methylated amorphous SiO2 (a model of SiOCH), with 2.8 Si-CH3 and 1.4 OH per nm², reaction O-H* + Hf(MeCp)2Me2 → O-Hf(MeCp)Me2* + MeCpH (Hf(MeCp)2Me2 = dimethylbis(methylcyclopentadienyl)hafnium), 1.45 nm² cell, gas at 10 Pa
functional: transition-state theory on ωB97M-V//r2SCAN+rVV10
remark: r2SCAN+rVV10 missed its lab check on sticking probabilities; one patch of a glass that a learned potential made; the slab may have a lower form; with estimated vibrations
log10 of the net rate per site in s⁻¹, ignoring competing reactions (150 °C): -9.4
log10 of the net rate per site in s⁻¹, ignoring competing reactions (250 °C): -8.1
log10 of the net rate per site in s⁻¹, ignoring competing reactions (350 °C): -7.2
log10 of the net rate per site in s⁻¹, ignoring competing reactions (450 °C): -6.6

clean NiAl (110) facet, reaction Hf(NMe2)4 → Hf(NMe2)3* + NMe2* (Hf(NMe2)4 = tetrakis(dimethylamido)hafnium) at a full inhibitor layer of aniline (bound by aniline → C6H6N* + ½ H2; 4.3 per nm²), less one molecule per cell,, in-plane cell area 0.92 nm², pressure of the gas 10 Pa
functional: transition-state theory on rev-vdW-DF2//r2SCAN+rVV10
remark: not checked against measurements; a structure isn't fully relaxed; a surface atom is drawn up, over an unknown barrier; crowded by its periodic images; from a constrained structure, not a true saddle; the final products' energy is unknown; with estimated vibrations
log10 of the net rate per site in s⁻¹, ignoring competing reactions (150 °C): -31.2
log10 of the net rate per site in s⁻¹, ignoring competing reactions (250 °C): -26.5
log10 of the net rate per site in s⁻¹, ignoring competing reactions (350 °C): -23.3

bare Cu(111), reaction Hf(NMe2)4 → C8H23HfN4* + H* (by C-H scission; Hf(NMe2)4 = tetrakis(dimethylamido)hafnium) at a full inhibitor layer of methanethiol (bound by MeSH → CH3S* + ½ H2; 6.1 per nm²), 1.48 nm² cell, gas at 10 Pa
functional: transition-state theory on rev-vdW-DF2//r2SCAN+rVV10
remark: not checked against measurements; an unconfirmed saddle; assumes that the H is carried off; other bonds change too; the inhibitors move aside, over an unknown barrier; with estimated vibrations
log10 of the net rate per site in s⁻¹, ignoring competing reactions (150 °C): -22.5
log10 of the net rate per site in s⁻¹, ignoring competing reactions (250 °C): -19.3
log10 of the net rate per site in s⁻¹, ignoring competing reactions (350 °C): -17.0

amorphous WO3 with 4.1 OH per nm² (a model of tungsten's native oxide), reaction OH* + BuPO3H2 → O2P(OH)Bu* + H2O (BuPO3H2 = butylphosphonic acid), 1.46 nm² cell, gas at 10 Pa
functional: transition-state theory on r2SCAN+rVV10
remark: this method missed its lab check on sticking probabilities; an upper limit; from a constrained structure, not a true saddle; one patch of a glass that a learned potential made; with estimated vibrations
log10 of the net rate per site in s⁻¹, ignoring competing reactions (150 °C): -0.5
log10 of the net rate per site in s⁻¹, ignoring competing reactions (250 °C): 1.7
log10 of the net rate per site in s⁻¹, ignoring competing reactions (350 °C): 1.3
log10 of the net rate per site in s⁻¹, ignoring competing reactions (450 °C): 0.6

amorphous TiO2 with 4.1 OH per nm², reaction O-H* + Ru(EtCp)2 → O-Ru(EtCp)* + EtCpH (Ru(EtCp)2 = bis(ethylcyclopentadienyl)ruthenium) at a full inhibitor layer of bis(dimethylamino)dimethylsilane (bound by SiMe2(NMe2)2 + H* → SiC4H12N* + C2H7N; 2.0 per nm²), less one molecule per cell,, 1.46 nm² cell, gas at 10 Pa
functional: transition-state theory on rev-vdW-DF2//r2SCAN+rVV10
remark: not checked against measurements; from a constrained structure, not a true saddle; one patch of a glass that a learned potential made; with estimated vibrations
log10 of the net rate per site in s⁻¹, ignoring competing reactions (150 °C): -15.2
log10 of the net rate per site in s⁻¹, ignoring competing reactions (250 °C): -11.6
log10 of the net rate per site in s⁻¹, ignoring competing reactions (350 °C): -9.2

a-Al2O3 with an OH site density of 7.2 sites/nm², reaction O-H* + MoO2Cl2 → O-MoO2Cl* + HCl at a full inhibitor layer of 1-octanethiol (bound by OctSH + OH* → C8H17S* + H2O; 4.5 per nm²), less one molecule per cell,, in-plane cell area 1.11 nm², pressure of the gas 10 Pa
functional: transition-state theory on r2SCAN+rVV10
remark: not checked against measurements; one patch of a glass that a learned potential made; the slab has a lower form; with estimated vibrations
log10 of the net rate per site in s⁻¹, ignoring competing reactions (250 °C): -0.5
log10 of the net rate per site in s⁻¹, ignoring competing reactions (400 °C): -0.5
log10 of the net rate per site in s⁻¹, ignoring competing reactions (550 °C): -0.4

bare (110) face of tungsten, reaction HfCl4 → HfCl3* + Cl* at a full inhibitor layer of butanethiol (bound by BuSH → C4H9* + S* + ½ H2; 2.7 per nm²), less one molecule per cell,, in-plane cell area 1.48 nm², pressure of the gas 10 Pa
functional: transition-state theory on rev-vdW-DF2//r2SCAN+rVV10
remark: not checked against measurements; an unconfirmed saddle; with estimated vibrations
log10 of the net rate per site in s⁻¹, ignoring competing reactions (150 °C): 4.1
log10 of the net rate per site in s⁻¹, ignoring competing reactions (250 °C): 4.0
log10 of the net rate per site in s⁻¹, ignoring competing reactions (350 °C): 3.6

pristine Si0.5Ge0.5(100) with tilted dimers in a p(2×2) arrangement, reaction SiH3Cl → SiH3* + Cl*, in-plane cell area 1.22 nm², pressure of the gas 10 Pa
functional: transition-state theory on rev-vdW-DF2//r2SCAN+rVV10
remark: this method missed its lab check on sticking probabilities; a by-product's leaving isn't counted; a lower path may exist; no saddle was found; one random arrangement of the alloy; the product can fall back, so it assumes a further step that takes 1 s
log10 of the net rate per site in s⁻¹, ignoring competing reactions (150 °C): 4.4
log10 of the net rate per site in s⁻¹, ignoring competing reactions (250 °C): 1.9
log10 of the net rate per site in s⁻¹, ignoring competing reactions (350 °C): -0.1
log10 of the net rate per site in s⁻¹, ignoring competing reactions (450 °C): -1.6

bare (0001) face of ruthenium, reaction BuPO3H2 → O2P(OH)Bu* + H* (by O-H scission; BuPO3H2 = butylphosphonic acid), in-plane cell area 1.01 nm², pressure of the gas 10 Pa
functional: transition-state theory on rev-vdW-DF2//r2SCAN+rVV10
remark: this method missed its lab check on sticking probabilities
log10 of the net rate per site in s⁻¹, ignoring competing reactions (150 °C): 4.3
log10 of the net rate per site in s⁻¹, ignoring competing reactions (250 °C): 4.3
log10 of the net rate per site in s⁻¹, ignoring competing reactions (350 °C): 4.3
log10 of the net rate per site in s⁻¹, ignoring competing reactions (450 °C): 4.2

clean TiN (100) facet, reaction MoF6 → MoF5* + F* at a full inhibitor layer of acetic acid (bound by AcOH → C2H3O2* + ½ H2; 5.6 per nm²), in-plane cell area 1.78 nm², pressure of the gas 10 Pa
functional: transition-state theory on r2SCAN+rVV10
remark: not checked against measurements; each molecule is taken to wait as the bound ion; from a constrained structure, not a true saddle; other bonds change too; the adsorbed precursor is ionized, so this holds only at about one per cell; the inhibitors move aside, over an unknown barrier; the product can fall back, so it assumes a further step that takes 1 s; the top may be a constrained point on the way into the layer; with estimated vibrations
log10 of the net rate per site in s⁻¹, ignoring competing reactions (250 °C): -1.7
log10 of the net rate per site in s⁻¹, ignoring competing reactions (400 °C): -1.6
log10 of the net rate per site in s⁻¹, ignoring competing reactions (550 °C): -2.5

Si(100)-(2×1), with one H on each dimer atom, reaction Ru(chd)(CO)3 → Ru(chd)(CO)2* + CO (Ru(chd)(CO)3 = tricarbonyl(1,3-cyclohexadiene)ruthenium), 1.18 nm² cell, gas at 10 Pa
functional: transition-state theory on ωB97M-V//r2SCAN+rVV10
remark: r2SCAN+rVV10 missed its lab check on sticking probabilities
log10 of the net rate per site in s⁻¹, ignoring competing reactions (150 °C): -11.9
log10 of the net rate per site in s⁻¹, ignoring competing reactions (250 °C): -9.7
log10 of the net rate per site in s⁻¹, ignoring competing reactions (350 °C): -8.1
log10 of the net rate per site in s⁻¹, ignoring competing reactions (450 °C): -7.0

bare (111) face of platinum, reaction [C2H4O]H* + MoO2Cl2 → [C2H4O]MoO2Cl* + HCl at a full inhibitor layer of ethanol (bound by EtOH → C2H5O* + ½ H2; 4.2 per nm²), less one molecule per cell,, in-plane cell area 1.67 nm², pressure of the gas 10 Pa
functional: transition-state theory on rev-vdW-DF2//r2SCAN+rVV10
remark: not checked against measurements; a higher saddle may lie on the way; a lower path may exist; an unconfirmed saddle; with estimated vibrations
log10 of the net rate per site in s⁻¹, ignoring competing reactions (250 °C): -3.0
log10 of the net rate per site in s⁻¹, ignoring competing reactions (400 °C): -2.3
log10 of the net rate per site in s⁻¹, ignoring competing reactions (550 °C): -1.8

bare (110) face of molybdenum, reaction MoO2Cl2 → MoO2Cl* + Cl* at a full inhibitor layer of butanoic acid (bound by nPrCOOH → C4H7O* + O* + ½ H2; 3.9 per nm²), in-plane cell area 1.54 nm², pressure of the gas 10 Pa
functional: transition-state theory on rev-vdW-DF2//r2SCAN+rVV10
remark: not checked against measurements; a lower path may exist; from a constrained structure, not a true saddle; the inhibitors move aside, over an unknown barrier; the product can fall back, so it assumes a further step that takes 1 s; the top may be a constrained point on the way into the layer; with estimated vibrations
log10 of the net rate per site in s⁻¹, ignoring competing reactions (250 °C): -4.6
log10 of the net rate per site in s⁻¹, ignoring competing reactions (400 °C): -6.7
log10 of the net rate per site in s⁻¹, ignoring competing reactions (550 °C): -8.1

Cu2O(100) surface bearing 5.6 bridging OH groups per nm², representing the native oxide of copper, reaction Ru(tmm)(CO)3 → Ru(tmm)(CO)2* + CO (Ru(tmm)(CO)3 = tricarbonyl(trimethylenemethane)ruthenium) at a full inhibitor layer of acetylacetone (enol) (bound by Hacac + OH* → C5H7O2* + H2O; 2.8 per nm²), in-plane cell area 1.43 nm², pressure of the gas 10 Pa
functional: transition-state theory on rev-vdW-DF2//r2SCAN+rVV10
remark: not checked against measurements; a higher saddle may lie on the way; from a constrained structure, not a true saddle; the constraint may raise the top; with estimated vibrations
log10 of the net rate per site in s⁻¹, ignoring competing reactions (150 °C): -37.4
log10 of the net rate per site in s⁻¹, ignoring competing reactions (250 °C): -30.5
log10 of the net rate per site in s⁻¹, ignoring competing reactions (350 °C): -25.8

amorphous HfO2 with 6.7 OH per nm², reaction OH* + BuCCH → C6H9* + H2O (BuCCH = 1-hexyne), 1.19 nm² cell, gas at 10 Pa
functional: transition-state theory on ωB97M-V//r2SCAN+rVV10
remark: r2SCAN+rVV10 missed its lab check on sticking probabilities; one patch of a glass that a learned potential made
log10 of the net rate per site in s⁻¹, ignoring competing reactions (150 °C): -3.0
log10 of the net rate per site in s⁻¹, ignoring competing reactions (250 °C): -2.0
log10 of the net rate per site in s⁻¹, ignoring competing reactions (350 °C): -1.5
log10 of the net rate per site in s⁻¹, ignoring competing reactions (450 °C): -1.3

β-Si3N4(0001) with 6.0 OH and 6.0 NH per nm², carrying the product of O-H* + MoO2(acac)2 → O-MoO2(acac)* + Hacac, reaction MoO2(acac)* + H2 → MoHO2* + Hacac, in-plane cell area 1.50 nm², pressure of the gas 10 Pa
functional: transition-state theory on rev-vdW-DF2//r2SCAN+rVV10
remark: not checked against measurements; the slab has a lower form
log10 of the net rate per site in s⁻¹, ignoring competing reactions (150 °C): -12.8
log10 of the net rate per site in s⁻¹, ignoring competing reactions (250 °C): -9.6
log10 of the net rate per site in s⁻¹, ignoring competing reactions (350 °C): -7.6
log10 of the net rate per site in s⁻¹, ignoring competing reactions (450 °C): -6.2